Calculated properties

Calculations on W incorporated on the Hf sublattice (W(Hf)) in hafnium oxide (HfO2) (#29) (charge -3, spin 1/2, about C1 symmetry, nucleus: W with 5 O at 2.03 to 2.32 Å and 1 Hf at 2.92 Å, part of the defect and with the most spin) with HSE06 (remark: transition-metal guests' couplings missed their lab check; the electron may be partly the host's own; the orbital term is left out, and may be large; the isotropic part lacks core polarization; in a test radical the isotropic part was over 25% off the all-electron value) yield an axial ¹⁸³W hyperfine coupling b (A∥ = a + 2b) of -24.1 MHz.